DFT results

DFT-r2SCAN gives YZnSn2 [P4/nmm, No. 129] (ε_[100] = +3.6%, uniaxial) a cell volume per atom of 23.6 A^3/atom. DFT-HSE06 gives LiAgCrO4 [I-4, No. 82] a calculated smallest valence-to-conduction band gap at the same k-point of 2.919 eV.